Calculations on the gas-phase reaction Ru(guan)2 → Ru(guan) + guan (guan: N,N'-diisopropyl-2-dimethylamidoguanidinato) with PBE0-D3(BJ) (remark: not checked against measurements; a ground state's spin is unsure) yield a bond dissociation energy at 298 K (as an enthalpy) of 440.1 kJ/mol and a ΔS_rxn at 298 K and 1 bar of 244 J/(mol K).
With HSE06-D3(BJ)//r²SCAN+rVV10, we obtain for the etch step (*O)2Si(OH)2 + H2O(g) → (*O)Si(OH)3 + *OH (H2O breaking the Si-O back bond) on α-quartz SiO2(0001) with 9.7 geminal silanols per nm² (1.44 nm² cell) (remark: not checked against measurements) an adsorption energy of the reactant in the initial state, negative when bound of -0.52 eV, a reaction energy ΔEr from the isolated reactants to the product of 0.37 eV and a ΔE (separated reactants → product, best site) of 0.19 eV.
Calculations on polar orthorhombic (Pca21) ZrO2 ((111) film at +3% biaxial strain) with DFT-LDA (remark: not checked against measurements) yield a mean static relative permittivity at constant strain of 29.4, an out-of-plane static dielectric constant at fixed strain of 28.6, an average high-frequency dielectric constant ε∞ of 5.48, a low-frequency dielectric constant along [100], the long axis, at constant strain of 22.9, a static dielectric constant along b at fixed strain of 31.7 and an ε33^S (static, polar axis c) of 33.6.
Calculations on C_Ni in NiAl(100) (Al-terminated, site depth 4.3 Å) (optimized geometry has C off its nominal site) with rev-vdW-DF2 (remark: run without spin, though it may be magnetic) yield a height of C relative to the top atomic plane of the clean surface of -2.84 Å, an off-site relaxation distance of carbon of 1.46 Å, a shortest C–Ni distance of 1.98 Å, a shortest C–Al distance of 2.00 Å, a q_Bader(C) of -2.37 e and a maximum atomic displacement d_max in the host of 0.51 Å.
Calculations on nitrogen substituting for oxygen in amorphous indium gallium oxide with In:Ga = 2:1 (relative to half a molecule each of N2 and O2, electron chemical potential at the CBM, O site with original nearest neighbours Ga at 1.87, 1.92 Å and In at 2.24 Å) with r²SCAN (remark: a learned potential made the glass; not checked against measurements, and a related check on crystals missed; one site in one model; may include the glass's own relaxation) yield an E_f (q = +1) of 4.46 eV and an E_f (q = -1) of 4.28 eV.
Calculations on O trapped at a vacancy in platinum (space group Fm-3m, #225) (O adjacent to 3 Pt, relative to the vacancy-free host and O2 gas) with RPBE on rescaled r²SCAN geometries (remark: not checked against measurements; run without spin, though r2SCAN would give the crystal moments) yield a solution energy without ZPE correction of 1.35 eV and a ZPE-corrected solution energy (ZPE from r2SCAN) of 1.39 eV.
With rev-vdW-DF2, we obtain for the decomposition of surface-bound CHCHCHCHCHC to surface-bound CHCHCCHCHC and hydrogen adatom on Ni(111) (remark: not checked against measurements) a ΔE_rxn (species adsorbed separately) of 0.07 eV.
Calculations on gaseous LaF with ωB97M-V//PBE0-D3(BJ) (remark: spin-contaminated) yield a spin multiplicity of the lowest-energy spin state of 1.
With RPBE//r²SCAN+rVV10, we obtain for the reaction OH* + MeSO3H → O3SMe* + H2O (surface group's replacement) on hydroxylated bixbyite In2O3(111) with 3.4 bridging OH/nm² (1.78 nm² surface cell) (remark: not checked against measurements; the product isn't quite the equation's) a reaction energy ΔE, separated reactants → separated products of -0.56 eV, a ΔE_rxn from the separated reactants to the adsorbed products, prior to desorption of -0.99 eV and an E_des (product) of 0.43 eV.
With r²SCAN+rVV10//rev-vdW-DF2, we obtain for Ru(EtCp)(dmpd) adsorbed on Ru(0001) precovered with 1.3 (EtCp) per nm² (1.59 nm² cell, dmpd: 2,4-dimethylpentadienyl) (remark: the same calculation in rev-vdW-DF2 missed its lab check on clean surfaces) an energy of adsorption (negative = exothermic) of -1.52 eV and a coverage-induced change in adsorption energy from the clean surface (positive if weaker) of 0.42 eV.
Calculations on Al(CH3)F2 adsorbed on Al-terminated RuAl(100) with detailed balance with unit sticking on optB88-vdW//rev-vdW-DF2 (remark: the same calculation in rev-vdW-DF2 missed its lab check on binding energies) yield a desorption rate constant at 200 °C, log10(k/s⁻¹) of -7.8, a desorption rate constant at 300 °C, log10(k/s⁻¹) of -3.4 and a desorption rate constant at 400 °C, log10(k/s⁻¹) of -0.2.
Calculations on the reaction Ru(EtCp)2 → Ru(EtCp)* + EtCp* (Ru(EtCp)2 = bis(ethylcyclopentadienyl)ruthenium) at a full inhibitor layer of aniline (bound by aniline → C6H6N* + ½ H2; 2.0 per nm²), less one molecule per cell, on bare (0001) face of cobalt (1.47 nm² supercell, gas pressure 10 Pa) with transition-state theory on rev-vdW-DF2//r²SCAN+rVV10 (remark: not checked against measurements; from a constrained structure, not a true saddle; the top may be a constrained point on the way into the layer; with estimated vibrations) yield a log10 of the rate constant from the adsorbed state in s⁻¹ at 250 °C of 9.2.
With HSE, we obtain for the B_{C}-B_{C} associate in β-carborundum (most favourable atomic arrangement for each defect charge) (remark: not checked against measurements) a relaxation volume of the defect with charge -1, electron chemical potential at the VBM of 9.8 Å^3, a charge-state -1 relaxation volume, Fermi level pinned to the conduction band edge of 10.2 Å^3, a min. slope of formation energy vs. (001) biaxial tensile strain across orientational variants of the defect, q = -1, EF = VBM of -222 meV/%, a largest (most positive) strain derivative of the formation energy among defect orientations, (001) biaxial tension, charge state -1, Fermi level at the valence band maximum of -120 meV/%, a rate of change of the formation energy with uniaxial-stress tensile strain along [110], q = -1, Fermi energy at the valence band edge, lowest value over orientations of -122 meV/% and a strain coefficient of the formation energy (tension positive) for uniaxial loading along [110] with free lateral relaxation, most positive over orientations, charge -1, Fermi level at EV of -5 meV/%.
Calculations on an In atom (with a share of the trapped electrons; neighbours O at 2.11, 2.12, 2.17 and 2.20 Å; nearest metal Zn at 2.60 Å; 2.17 Å from the defect) at an O vacancy holding one H (charge -1; as H on metal; the missing O was bonded to 1 In, 1 Ga and 2 Zn; nearest metals Zn at 1.6 Å, In at 2.0 Å, In at 2.2 Å, Zn at 2.3 Å and Ga at 3.0 Å) in amorphous In-Ga-Zn oxide (In:Ga:Zn = 4:2:3) with r²SCAN (remark: a learned potential made the glass; it may ionize in a larger cell; metals trap two of the electrons, and in HSE06 such forms are almost never as stable as charge +1) yield a ns(defect) − ns(no defect) within the same atom's sphere of 0.07.
With PBE0-D3(BJ)/SMD//B3LYP-D4, we obtain for Si-O bond breaking by OH⁻(aq) in SiO2 modeled as a Si(OSiH3)(OH)F-OSiH3 cluster (associative pathway, 3 additional explicit waters, etchant concentration 1 mol/L) (remark: this method missed its lab check) a Δ‡G at 25 °C (greatest increase from the reactants or any preceding local minimum) of 63.4 kJ/mol and a decadic logarithm of the Eyring–Polanyi rate per bond in s⁻¹ at 25 °C with etchant at 1 mol dm⁻³ of 1.7.
Calculations on CH3* → CH2* + H* on the Sc/Si-terminated ScSi(010) surface (lattice constants c < a < b) with r²SCAN+rVV10//rev-vdW-DF2 (remark: not checked against measurements; the program warned about an electronic state) yield a ΔE_rxn (species adsorbed separately) of 0.65 eV.
Calculations on the decomposition of surface-bound CH2CHCH to surface-bound CHCHCH and hydrogen adatom on Mo(110) with optB88-vdW//rev-vdW-DF2 (remark: the same calculation in rev-vdW-DF2 missed its lab check) yield an activation energy from the adsorbed reactant of 0.41 eV.
Calculations on a V_O + NH complex near the a-HfO2/a-In2O3 interface (1.0 Å into the a-HfO2 from interface 1) with HSE (remark: one site in one model; a metastable level; the passivant doesn't stay bonded at the defect; its depth differs with its charge; this method missed its lab check) yield an E(+3/+2) − EV, with EV of amorphous In2O3 of 1.64 eV.
With HSE06 ΔSCF on r²SCAN geometries, we obtain for an O atom (neighbours Ga at 1.81 Å (which has 4 O), Zn at 1.90 Å (5 O), In at 2.23 Å (6 O); 3.4 Å from the defect) at an O vacancy (charge 0; the missing O was bonded to 2 In and 1 Ga; nearest metals In at 1.7 Å, In at 2.3 Å, Ga at 2.4 Å, Ga at 3.1 Å and Zn at 3.5 Å) in amorphous In-Ga-Zn-O (In:Ga:Zn = 3:1:2) (remark: not checked against measurements; a learned potential made the glass; it may ionize in a larger cell) an oxygen 1s core-level binding energy minus its mean value in the film without defects of -0.56 eV.
Calculations on randomly placed Si atoms on Nb sites in niobium disilicide (space group P6_222, #180) (10% of Nb sites, equivalent to 3.2 per 100 total lattice sites) with LDA on PBEsol geometries (remark: many defects may have changed form on relaxing) yield a N(EF) of 0.34 states/(eV atom).
With rev-vdW-DF2//r²SCAN+rVV10, we obtain for the reaction Et2S → C2H5S* + C2H5* (Et2S = diethyl sulfide) on bare (110) face of tungsten (1.13 nm² supercell) (remark: r2SCAN+rVV10 missed its lab check on barriers) an activation barrier from the adsorbed state of 0.81 eV and a transition-state energy relative to the separated reactants of -1.35 eV.
With r²SCAN, we obtain for an In atom (bonded to 5 O; 2.44 Å from the defect) at interstitial H (charge -1; as a hydroxyl; nearest metals In at 2.4 Å, In at 2.5 Å, In at 2.5 Å, In at 2.6 Å and In at 3.1 Å) in amorphous In-Ga-Zn-O (In:Ga:Zn = 10:1:1) (remark: not checked against measurements; a learned potential made the glass; it may ionize in a larger cell; metals trap two of the electrons, and in HSE06 such forms are almost never as stable as charge +1; includes a lasting rearrangement of the glass; without the cell's charged background, about 0.2 eV higher per unit of positive charge; with the core hole its sign may differ) an initial-state ΔBE(In 1s) vs. the In mean in the defect-free film of 0.30 eV and an initial-state In 1s core-level binding energy shift relative to the same atom in the defect-free structure of 0.58 eV.
With RPBE//rev-vdW-DF2, we obtain for SiH2Cl* on Si-terminated tetragonal MoSi2(112) with Mo* preadsorbed at 19.4 nm⁻² (surface cell area 1.24 nm²) (remark: the same calculation in rev-vdW-DF2 missed its lab check on clean surfaces; an adsorbed state may be short-lived) a formation energy relative to SiH4(g), HCl(g) and H2(g) of -2.64 eV.
With r²SCAN+rVV10, we obtain for tetragonal (P42/nmc) ZrO2 co-doped with 3.12 at.% Mg and 3.12 at.% W (cation basis) (0 GPa, Zr30MgWO64 quasirandom supercell, single configuration) an effective coordination number of oxygen of 3.2 and a d_mean(O), bond length of 2.127 Å.